We ran r²SCAN on r²SCAN+rVV10 geometries on a surface Mo atom (bonded to 10 Mo, and to C and O of the adsorbate; 0.1 Å above the adsorbate-free surface's top heavy atom) beside reacted COS (split into CO (on Mo) and S (on Mo)) on pristine molybdenum (110) substrate (areal coverage of 0.89 per square nanometer) (remark: other products may be lower) and found that its Bader charge on Mo in the ground state is 0.27 e and its Q<sub>Bader</sub> of Mo (final state, incl. core-hole charge) is -0.16 e.
When the reaction Si-CH3 + H2 → Si-H + CH4 of one molecule with one Si-CH3 bond in organosilicate glass (SiCOH) with CH3/Si = 1/3 (Si<sub>30</sub>C<sub>10</sub>O<sub>55</sub>H<sub>30</sub> model) (attack on Si bonded to 3 O and 1 C, cleaving one typical 1.84 Å bond to C that carries 3 H and 1 Si, at 111°, 111° and 111° to that bond) is calculated with r²SCAN+rVV10 (remark: barely checked against measurements; the glass is a bond-switching model; other bonds change too; probably about 0.2 eV too low, to judge by coupled cluster on molecules), the E<sub>TS</sub> (vs. free gas + empty glass) is 2.91 eV and the E<sub>act</sub> with respect to the molecule's most favorable state next to the bond is 2.97 eV.
We ran r²SCAN+rVV10 on the reaction 1/2 H2(g) → H(surface) on H-covered NiAl(110) at a coverage of 4.3 H atoms/nm², starting from the clean surface (simulation cell with a 0.92 nm² cross-section parallel to the surface) (remark: this method missed its lab check) and found that its coverage-averaged reaction energy, 0 → this coverage is -0.44 eV and its average ΔE of reaction over the coverage range from 1.1 per nm² to the present coverage is -0.45 eV.
We ran r²SCAN with HSE06 band edges on H on N's site in beta-Si3N4 (P63/m) (on the 2c site with 3 Si neighbours at a mean 1.73 Å, in the growth that favours it most, with chemical potentials relative to the elements of -0.71 eV for H and -2.23 eV for N) (remark: an unsure finite-size correction; not checked against measurements) and found that its formation energy (charge -3, Fermi level at VBM) is 18.68 eV and its formation energy (charge -4, Fermi level at VBM) is 24.89 eV.
We ran detailed balance with unit sticking on r²SCAN+rVV10//rev-vdW-DF2 on TiI4 adsorbed on Al-terminated γ-TiAl(110) (remark: the same calculation in rev-vdW-DF2 missed its lab check on binding energies; the energy of spin polarization is rev-vdW-DF2's; an adsorbed state has a lower form, perhaps behind a barrier; the slab's lower magnetic state isn't used) and found that its log10(k<sub>d</sub>/s⁻¹) for desorption at 200 °C is 7.3, its log10(k<sub>d</sub>/s⁻¹) for desorption at 300 °C is 8.9 and its log10(k<sub>d</sub>/s⁻¹) for desorption at 400 °C is 10.0.
When an O atom (bonded to 2 In and 1 Ga at 1.85 to 2.14 Å) in amorphous InGaZnO_x (In/Ga/Zn molar ratio 3/1/2) (defect-free, melt-quenched sample 1) is calculated with r²SCAN with semicore states (remark: such values missed their lab check; a learned potential made the glass), the C_Q(¹⁷O) is 4.86 MHz.
We ran scalar-relativistic CCSD(T) on the Rb–Tc pair (neutral atoms, isolated) (lowest electronic state found, relative to the separated-atom limit) (remark: not checked against measurements) and found that its interaction energy ΔE<sub>int</sub> at 0.45 Å is 3325.3 eV, its interaction energy ΔE<sub>int</sub> at 0.5 Å is 2369.8 eV, its interaction energy ΔE<sub>int</sub> at 0.6 Å is 1301.2 eV, its interaction energy ΔE<sub>int</sub> at 0.7 Å is 779.5 eV, its interaction energy ΔE<sub>int</sub> at 0.8 Å is 487.9 eV and its interaction energy ΔE<sub>int</sub> at 0.9 Å is 309.0 eV.
When RuCl(CO)(ads) on RuAl(100) with Al termination is calculated with r²SCAN+rVV10//rev-vdW-DF2 (remark: the same calculation in rev-vdW-DF2 missed its lab check), the formation energy E<sub>f</sub> with respect to solid ruthenium and gaseous CH<sub>4</sub>, H<sub>2</sub>O, HCl and H<sub>2</sub> is 0.53 eV.
When gaseous MnCp(CO)3 is calculated with PBE0-D3(BJ), the shortest center-to-ligand Mn-C distance is 1.777 Å, the r<sub>max</sub>(Mn–C), central atom to ligand is 2.134 Å, the intrinsic atomic orbital partial charge on the central manganese is 0.56 e and the Q<sub>Bader</sub> of the central Mn is 0.95 e.
We ran HSE06-D3//r²SCAN+rVV10 on C<sub>2</sub>H<sub>4</sub> adsorbed on OH-terminated amorphous SiO<sub>2</sub> (4.1 OH nm⁻²) (molecularly adsorbed at 0.69 per nm²) (remark: the same calculation in r2SCAN+rVV10 missed its lab check; one small patch, and a learned potential made the glass; the surface is metastable, as it has a lower form; at best metastable, as a reacted form is lower in r2SCAN+rVV10) and found that its E<sub>slab</sub>+ads − E<sub>slab</sub> − E<sub>ads</sub>,free is -0.46 eV.
We ran r²SCAN+rVV10 on RuO<sub>4</sub> adsorbed on OH-terminated amorphous HfO<sub>2</sub> (6.7 OH nm⁻²) (molecularly adsorbed at 0.84 per nm²) (remark: the gap nearly closes, so it's sensitive to the cell and method; one small patch, and a learned potential made the glass) and found that its total Bader charge summed over the adsorbate atoms, net of nuclear charge is -0.24 e and its adsorption-induced vacuum level shift is 0.07 eV.
We ran r²SCAN + Boltzmann transport with a constant relaxation time on Y5Ge4 (Cmce) (r2SCAN structure, axes b < c < a) (remark: this method missed its lab check on Hall coefficients for a constant mean free path; so anisotropic that a polycrystal's value can lie far from the mean) and found that its ordinary R<sub>H</sub> at 295 K (H ∥ a, low-field limit, negative if electron-like) is 15.7 ×10⁻¹⁰ m³/C, its ordinary R<sub>H</sub> at 295 K (H ∥ b, low-field limit, negative if electron-like) is 3.18 ×10⁻¹⁰ m³/C, its low-field ordinary Hall coefficient R<sub>H</sub> at 295 K for B ∥ c is 9.12 ×10⁻¹⁰ m³/C and its orientationally averaged weak-field ordinary Hall coefficient at 295 K is 9.34 ×10⁻¹⁰ m³/C.